Simulation summary

With r2SCAN+rVV10, we obtain for the band of the C-C stretch of CH bonded to two C and Hf (the higher in wavenumber of 2 such; 2 modes per cell) at the reacting site after the step O-Hf(C5H5)(NMe2)(OH)* + H2O → O-Hf(C5H5)(OH)2* + HNMe2 (earlier: HfCp(NMe2)3 binds at O-H and loses NMe2 as HNMe2, then H2O replaces the grafted group's NMe2 with OH, releasing HNMe2) on α-cristobalite SiO2(101) with 4.9 single silanols per nm² (1.6 nm² cell) (remark: not checked against measurements; the product may have lower forms) a surface-normal component of the infrared intensity per cell of 0.0 km/mol.